Calculated properties

formula, symmetry, case, functional, remark, result
GaP, F-43m, "recoiling Ga atom, bonded to 4 P, 144-atom cell at 0 K, kicked along [0.27 -0.77 1], 48° from pointing at a bonded neighbour, on a line that passes 0.9 Å from the Ga atom 3.8 Å ahead, one trajectory after a recoil of 13.1 eV", r2SCAN molecular dynamics, -, potential energy increase ΔU with respect to the ideal lattice after 60.68 fs 8.23 eV; potential energy increase ΔU with respect to the ideal lattice after 90.62 fs 9.46 eV; potential energy increase ΔU with respect to the ideal lattice after 132.36 fs 10.01 eV; potential energy increase ΔU with respect to the ideal lattice after 194.98 fs 9.82 eV; potential energy increase ΔU with respect to the ideal lattice after 294.11 fs 9.70 eV; potential energy increase ΔU with respect to the ideal lattice after 434.98 fs 8.77 eV
Sb₂Te₃, -, "Sb recoil, tetradymite structure, PKA bonded to 6 Te, 140-atom supercell at 0 K, r2SCAN+rVV10 lattice, recoil along [-1 0.39 0.61 0.14], 19° from the nearest bond direction, impact parameter 1.0 Å with the Te atom 2.8 Å ahead, single trajectory at 20.6 eV recoil energy", r²SCAN, not checked against measurements, max. PE over trajectory frames (perfect lattice taken as zero) 14.88 eV
HfO2, -, "recoiling Hf atom, monoclinic baddeleyite structure, axes a < b < c, β = 99°, bonded to 7 O, 192-atom cell at 0 K, kicked about 3° off [-100], 46° from pointing at a bonded neighbour, on a line that passes 0.9 Å from the O atom 3.4 Å ahead, one trajectory after a recoil of 46.9 eV", HSE06 on r2SCAN geometries, not checked against measurements, max. PE over trajectory frames (perfect lattice taken as zero) 31.20 eV
SiC, P63mc, "recoiling C atom, 4H polytype, on one of the polytype's inequivalent sites, bonded to 4 Si, 192-atom cell at 0 K, kicked about 3° off [10-10], 59° from pointing at a bonded neighbour, on a line that passes 0.7 Å from the Si atom 3.5 Å ahead, one trajectory after a recoil of 32.6 eV", r2SCAN molecular dynamics, -, potential energy increase ΔU with respect to the ideal lattice after 2.46 fs 2.68 eV; potential energy increase ΔU with respect to the ideal lattice after 3.45 fs 4.44 eV; potential energy increase ΔU with respect to the ideal lattice after 4.99 fs 6.97 eV; potential energy increase ΔU with respect to the ideal lattice after 7.16 fs 10.12 eV; potential energy increase ΔU with respect to the ideal lattice after 10.71 fs 14.74 eV; potential energy increase ΔU with respect to the ideal lattice after 16.41 fs 19.04 eV
AlF₃, -, "F recoil, 176-atom α-AlF₃ supercell at 0 K, 2-fold Al-coordinated recoil atom, kicked ≈3° from a bond, back away from the neighbour, 29° to the nearest bond, 57° off the c axis, b = 0.8 Å for the F atom 5.0 Å ahead, one trajectory, T_recoil = 39.1 eV", r²SCAN, not checked against measurements, max. PE over trajectory frames (perfect lattice taken as zero) 28.56 eV
BN, -, "recoiling B atom, hexagonal BN structure, bonded to 3 N, 192-atom cell at 0 K, at r2SCAN+rVV10's lattice, kicked about 3° off [0001], 88° from pointing at a bonded neighbour, on a line that passes 0.2 Å from the N atom 3.2 Å ahead, one trajectory after a recoil of 39.1 eV", PBEsol on r2SCAN geometries, not checked against measurements, max. PE over trajectory frames (perfect lattice taken as zero) 28.60 eV
GaSb, #216, "Ga recoil, E_recoil = 7.57 eV, single run, T = 0 K, N = 144 atoms, CN = 4 (Sb), PKA direction [-1 1 0.2], 43° off the PKA→Sb bond vector, impact parameter b = 0.6 Å to Ga 4.3 Å ahead", r²SCAN, not checked against measurements, max. PE over trajectory frames (perfect lattice taken as zero) 6.78 eV
MoS₂, -, "Mo recoil, 2H stacking, CN = 6 (S), 150-atom cell, 0 K, cell parameters from r2SCAN+rVV10, launched in the [0.69 0.31 -1 -0.51] direction, 31° off the nearest bond, miss distance 1.2 Å from the S atom 2.1 Å in front, one MD trajectory, 22.6 eV PKA", HSE06 on r2SCAN geometries, not checked against measurements, max. PE over trajectory frames (perfect lattice taken as zero) 18.36 eV
Al₂O₃, -, "Al recoil, corundum phase, site bonded to 6 oxygen atoms, 190-atom box at 0 K, one simulation with 39.1 eV transferred to the atom, knock-on in the [0.22 -0.47 0.25 1] direction, 41° from head-on with a bonded neighbor, initial line of flight missing the aluminum atom 2.6 Å ahead by 0.7 Å", RPBE on r2SCAN geometries, not checked against measurements, max. PE over trajectory frames (perfect lattice taken as zero) 25.42 eV
Si₂N₂O, -, "N recoil, single 15.7 eV recoil event, 200-atom sinoite supercell with a > b > c at 0 K, struck atom 3-fold coordinated by Si, momentum directed away from a bond partner and tilted approx. 3° from that bond, at 60° to the direction of a bonded atom and 14° to the c axis, initial line of flight passing 1.1 Å from the N atom 2.5 Å ahead", r²SCAN, not checked against measurements, max. PE over trajectory frames (perfect lattice taken as zero) 12.64 eV
InGaAs₂, -, "Ga recoil, ZB with CuAu ordering, 4 As nearest neighbours, 144-atom cell, 0 K, PKA direction ~3° off [001], 55° off the nearest-neighbour bond, straight-line miss distance 1.9 Å at the As atom 4.6 Å ahead, single run at 14.3 eV", r2SCAN molecular dynamics, -, potential energy increase ΔU with respect to the ideal lattice after 6.6 fs 0.65 eV; potential energy increase ΔU with respect to the ideal lattice after 8.43 fs 1.01 eV; potential energy increase ΔU with respect to the ideal lattice after 12.17 fs 1.84 eV; potential energy increase ΔU with respect to the ideal lattice after 18.04 fs 3.02 eV; potential energy increase ΔU with respect to the ideal lattice after 26.37 fs 3.89 eV; potential energy increase ΔU with respect to the ideal lattice after 39.6 fs 4.35 eV
AlSb, #216, "Al recoil, struck atom bonded to 4 Sb, 18.8 eV transferred, single event, 144 atoms per cell, 0 K, initial momentum along [-1 -0.72 0.65], 11° off the direction to a bonded atom, Sb lying 2.6 Å downrange at a lateral offset of 0.5 Å", r²SCAN, not checked against measurements, max. PE over trajectory frames (perfect lattice taken as zero) 14.72 eV
InGaZnO₄, -, "O recoil, Ga/Zn-ordered layered cell with b shortest and c longest, coordinated by 2 Ga and 2 Zn, 182-atom cell, 0 K, kick direction [0.39 -1 -0.17], 62° off the closest bond direction, missing the O atom 4.2 Å downrange by 0.5 Å, one MD trajectory at 14.3 eV recoil energy", r2SCAN molecular dynamics, "may be off, as a trajectory didn't conserve energy well; may depend on the k-points and the cell's size", potential energy increase ΔU with respect to the ideal lattice after 312.65 fs 9.23 eV
WS₂, -, "S recoil, 2H polytype, coordinated by 3 W, 150-atom supercell, T = 0 K, r2SCAN+rVV10 lattice parameters, recoil direction about 3° from [000-1] and 128° from the direction to a bonded neighbor, impact parameter 0.2 Å with the W atom 4.7 Å ahead, single trajectory at a recoil energy of 9.09 eV", RPBE on r2SCAN geometries, not checked against measurements, max. PE over trajectory frames (perfect lattice taken as zero) 8.20 eV
SiO₂, -, "Si recoil, α-quartz phase, one run, 32.6 eV primary knock-on atom with 4 bonds to O, 180 atoms, T = 0 K, initial velocity along [-0.41 0.18 0.24 -1] at 51° to one of its bond vectors, aimed 1.2 Å off the O atom 1.1 Å ahead", r2SCAN molecular dynamics, -, potential energy increase ΔU with respect to the ideal lattice after 3.76 fs 4.98 eV; potential energy increase ΔU with respect to the ideal lattice after 5.31 fs 7.02 eV; potential energy increase ΔU with respect to the ideal lattice after 7.77 fs 8.27 eV; potential energy increase ΔU with respect to the ideal lattice after 11.35 fs 10.66 eV; potential energy increase ΔU with respect to the ideal lattice after 16.16 fs 14.71 eV; potential energy increase ΔU with respect to the ideal lattice after 25.31 fs 21.64 eV
WSe₂, -, "W recoil, 2H stacking, PKA with 6 bonded Se, 150-atom cell, 0 K, lattice from r2SCAN+rVV10, launched along [-1 0.52 0.48 0.11] (36° from a bonded neighbour), path 0.9 Å from the W atom 3.2 Å in front, one trajectory with 51.4 eV recoil energy", r²SCAN, not checked against measurements, max. PE over trajectory frames (perfect lattice taken as zero) 38.66 eV